{"formula": "1T-LiTiS2", "sg": "P-3m1", "xc": "DFT-r2SCAN", "formation enthalpy [eV/atom]": -1.63}
{"formula": "Ca3Ga4O9", "sg": "Cmm2, #35", "xc": "r2SCAN+rVV10", "formation enthalpy [eV/atom]": -2.62}
{"formula": "TiRuO4", "sg": "Cmmm", "xc": "DFT-r2SCAN", "formation enthalpy [eV/atom]": -2.20}
{"formula": "Zn3GaAlO6", "sg": "R3m", "xc": "DFT-r2SCAN", "formation enthalpy [eV/atom]": -2.08}
{"formula": "InZr2Se4", "sg": "P2/m, #10", "xc": "r2SCAN+rVV10", "formation enthalpy [eV/atom]": -1.31}
{"formula": "Ca3W2O9", "sg": "R-3c", "xc": "DFT-HSE06", "formation enthalpy [eV/atom]": -2.67}
{"formula": "TaBO4", "sg": "I41/amd", "xc": "rev-vdW-DF2", "formation enthalpy [eV/atom]": -2.85}
{"formula": "Zn2GeS4", "sg": "I-42m", "xc": "DFT-r2SCAN", "formation enthalpy [eV/atom]": -0.73}
{"formula": "Na3AgSn2O6", "sg": "C2/m, #12", "xc": "r2SCANh", "formation enthalpy [eV/atom]": -1.65}
{"formula": "BiSc3Te2", "sg": "R-3m, #166", "xc": "r2SCAN+rVV10", "formation enthalpy [eV/atom]": -1.20}
{"formula": "MgCd2O3", "sg": "P-3m1, #164", "xc": "DFT-HSE06", "formation enthalpy [eV/atom]": -1.57}
{"formula": "In2Te5(I)", "sg": "Cc", "xc": "r2SCAN+rVV10", "formation enthalpy [eV/atom]": -0.31, "measured": "In2Te5 (phase not stated): formation enthalpy = -175.3 kJ/mol, or -0.2596 eV/atom (298.15 K)"}
{"formula": "Zr2Cu7", "sg": "C2/m, #12", "xc": "DFT-r2SCAN", "formation enthalpy [eV/atom]": -0.17}
{"formula": "BaGa2As2O7", "sg": "Pnma, #62", "xc": "DFT-r2SCAN", "formation enthalpy [eV/atom]": -2.02}
{"formula": "YBC", "sg": "C2/m", "xc": "DFT-r2SCAN", "formation enthalpy [eV/atom]": -0.58}
{"formula": "Li2NiO2", "sg": "P-3m1", "xc": "DFT-HSE06", "formation enthalpy [eV/atom]": -1.73}
{"formula": "ScV2O6", "sg": "Cm, #8", "xc": "r2SCAN+U", "formation enthalpy [eV/atom]": -2.78}
{"formula": "RaMn2As2", "sg": "I4/mmm, #139", "xc": "DFT-r2SCAN", "formation enthalpy [eV/atom]": -0.95}
{"formula": "GeV2O6", "sg": "P4_2/mnm, #136", "xc": "r2SCAN+U", "formation enthalpy [eV/atom]": -2.28}
{"formula": "ZrNbHgC", "sg": "P63mc", "xc": "DFT-r2SCAN", "formation enthalpy [eV/atom]": -0.56}
{"formula": "Cr2GaC MAX phase", "sg": "P63/mmc", "xc": "DFT (LDA)", "formation enthalpy [eV/atom]": -0.22}
{"formula": "LaCu7O12", "sg": "Im-3, #204", "xc": "r2SCAN+U", "formation enthalpy [eV/atom]": -0.98}
{"formula": "AlGe2Bi", "sg": "Cc, #9", "xc": "r2SCAN+rVV10", "formation enthalpy [eV/atom]": 0.09}
{"formula": "dolomite-type BaSn(BO3)2", "xc": "r2SCANh", "formation enthalpy [eV/atom]": -2.62}